Simulation summary

Calculations on a (100)-oriented surface of monoclinic Cd4ZnBe3S8 (space group #5) with r2SCAN+rVV10 yield a surface formation energy of 0.79 J/m2. Calculations on Bi2SeS2 (space group Pnma) with r2SCAN+D4 yield a ΔE_f of -0.44 eV/atom. With DFT-r2SCAN, we obtain for tetragonal Ta16Ni47 (space group #139) (without spin polarization) a volume per atom of 12.1 Å³ per atom. Calculations on Ta2Bi (space group P4/nmm) with rev-vdW-DF2 yield a ΔE_f of 0.05 eV/atom. With DFT-HSE06, we obtain for In2AlP3 (space group Imm2) a net magnetization of 0.00 μB per atom. With DFT-r2SCAN, we obtain for Tc9Al8Ge10 (space group Cm) a bulk modulus B_0 of 187 GPa. Calculations on trigonal Ni2Ga2Si (space group #156) with revTPSS yield a net magnetization of 0.00 μB per atom. Calculations on KRh3O6 (space group Cmcm) with DFT-r2SCAN (remark: the magnetic order is undecided) yield a net magnetization of 0.07 μB per atom.